First-principles data

At the DFT (PBEsol) level, the band of the antisymmetric Si-O stretch of O bonded to C and Si (mixed with the O-C stretch of CH3 bonded to O; one mode per cell) at the reacting site after the step O-H* + SiPh(OMe)3 → O-SiPh(OMe)2* + MeOH on a-SiO2 terminated by OH at an areal density of 4.1 nm⁻² (cell area 1.5 nm²) (remark: such values missed their lab check in r2SCAN+rVV10; one small patch, and a learned potential made the glass; the product may have lower forms) shows a harm. freq. of 818 cm-1.
According to DFT (PBEsol), the band of the Si-O stretch of OH bonded to Si (5 modes per cell) at the reacting site before the step O-H* + SiMe3(NMe2) → O-SiMe3* + HNMe2 on Si(111) with a full monolayer of OH groups in on-top sites (cell area 1.2 nm²) (remark: an idealized termination) has an ω_harm (intensity-weighted mean) of 813 cm-1.